Simulation summary

Task: estimate the r2SCAN result for NiIr in P4/mmm.
Answer: formation energy per atom 0.05 eV per atom

Q: What does r2SCAN give for Ta3Ru2Pt in Cmmm?
A: The R(450 nm) is 58 %, the R(550 nm) is 55 %, the R(633 nm) is 53 % and the R(650 nm) is 52 %.

Q: What does r2SCAN give for SrPd3O6 in Cmmm?
A: The net spin moment is 0.00 μB/atom.

Q: What does r2SCAN give for famatinite Cu3SbS4 in I-42m?
A: The Fermi-level DOS projected onto Cu 3d orbitals (per eV per Cu atom) is 0.12, the Fermi-level DOS projected onto Sb 5s orbitals (per eV per Sb atom) is 0.076, the Fermi-level DOS projected onto Sb 5p orbitals (per eV per Sb atom) is 0.009 and the Fermi-level DOS projected onto S 3p orbitals (per eV per S atom) is 0.13.